formula & symmetry & case & functional & remark & surface energy [J/m2] \\
\hline
N$_2$S$_3$O$_5$(101) slab & P2$_1$/c & - & r²SCAN+rVV10 & - & 0.18 \\
Pb7HfSn8Te16 & C2/m & (100) surface & r²SCAN+rVV10 & - & 0.36 \\
Hf$_2$AlN MAX phase(10-11) slab & - & - & DFT (r2SCAN) & - & 1.86 \\
C14 ZrAl2 & P63/mmc & (10-12) surface & DFT (r2SCAN) & - & 1.93 \\
Ca$_2$Pt$_2$Ge(101) slab & C2/c & - & DFT (r2SCAN) & - & 0.95 \\
ZrTi$_2$Ga$_4$(001) slab & I4/mmm & - & DFT (r2SCAN) & - & 1.69 \\
W$_{15}$MoB$_{16}$(113) slab & C2 & - & DFT (r2SCAN) & - & 2.40 \\
Eu2Te5 & Cmcm & (010) surface & r²SCAN+rVV10 & - & 0.18 \\
Al20BiGd11O48 & F222 & (100) face & DFT (r2SCAN) & may be polar & 2.19 \\
palladium monotelluride(110) slab & P4$_2$/m & - & DFT (r2SCAN) & - & 0.51 \\
CuAu-type NbIr(112) slab & - & - & r²SCAN+rVV10 & - & 3.02 \\
molybdenum diphosphide(021) slab & Cmc2$_1$ & - & DFT (r2SCAN) & - & 1.61 \\
Zr$_5$Ge$_2$Sb$_2$(100) slab & Cmce & - & r²SCAN+rVV10 & - & 1.08 \\
Mn$_3$Fe$_9$Co(03-4) slab & P1 & - & DFT (r2SCAN) & - & 2.35 \\
Zn$_2$Sn$_2$AsP$_3$(210) slab & C2 & - & DFT (r2SCAN) & - & 0.82 \\
MgRh$_2$Ge(221) slab & Fm-3m & - & DFT (r2SCAN) & - & 1.52 \\